Calculated properties

We ran LC-ωPBE-D3(BJ)/SMD//B3LYP-D4 on the reaction of aqueous HF with Si(SiH$_{3}$)$_{3}$-H (a cluster model of silicon) that breaks the Si-H bond (associative pathway, 2 additional explicit waters, etchant concentration 1 mol/L) (remark: this method missed its lab check) and found that its ΔG‡(25 °C, largest rise from reactants or any earlier minimum) is 141.6 kJ mol⁻¹ and its decadic logarithm of the Eyring–Polanyi rate per bond in s⁻¹ at 25 °C with etchant at 1 mol dm⁻³ is -12.0.